DFT results

the gas-phase ligand-exchange reaction NbBr5 + SiCl4 → NbBr4Cl + SiBrCl3 was studied in ωB97X-D3(BJ), where its length of the new niobium–chlorine bond in the first reaction product equals 2.30 angstrom, its BO_Mayer(Nb–Cl) of the new bond in product 1 equals 1.14, its Hirshfeld charge q(Nb) in the first product equals 0.63 e, its d(Si–Br) of the new bond in the second product equals 2.18 angstrom, its Mayer bond order between the newly bonded Si and Br atoms in the second product equals 1.25 and its Hirshfeld partial charge q(Si) in the second product equals 0.32 e.